{"compound": "orthorhombic La3Y3In3Mg2Al", "space_group": "Imm2", "method": "PBEsol", "remark": "without LO-TO splitting", "highest Γ-point phonon frequency [cm^-1]": 224}
{"compound": "tetragonal TaNi6Sn", "space_group": "P4/mmm", "system": "(110) biaxial strain, ε = +1%", "method": "r2SCAN", "remark": "without LO-TO splitting", "highest Γ-point phonon frequency [cm^-1]": 254}
{"compound": "orthorhombic Mg2ZrO4", "space_group": "Imma", "method": "MACE-MPA-0 (machine-learned potential)", "remark": "without LO-TO splitting", "highest Γ-point phonon frequency [cm^-1]": 629}
{"compound": "WPd3", "space_group": "I4/mmm", "system": "+1% uniaxial strain along [110]", "method": "EAM (force field)", "remark": "without LO-TO splitting", "highest Γ-point phonon frequency [cm^-1]": 195}
{"compound": "tetragonal Ba2Mg", "space_group": "I4/mmm", "system": "in the Ba2Al lattice", "method": "LDA", "remark": "doubtful: it relaxed to a cell whose proportions differ from the given one's by over 8%; without LO-TO splitting", "highest Γ-point phonon frequency [cm^-1]": 191}
{"compound": "Rb4AuBr3", "space_group": "Cmmm", "method": "vdW-DF-cx", "remark": "without LO-TO splitting", "highest Γ-point phonon frequency [cm^-1]": 96}
{"compound": "tetragonal ordered Hg0.5Mg0.5Se0.75Te0.25", "space_group": "P-4m2", "system": "(100) biaxial strain, ε = -0.8%", "method": "PET-MAD-S 1.6 (machine-learned potential)", "remark": "without LO-TO splitting", "highest Γ-point phonon frequency [cm^-1]": 297}
{"compound": "rhombohedral Mg2YN", "space_group": "R-3m", "method": "r2SCAN", "remark": "without LO-TO splitting", "highest Γ-point phonon frequency [cm^-1]": 454}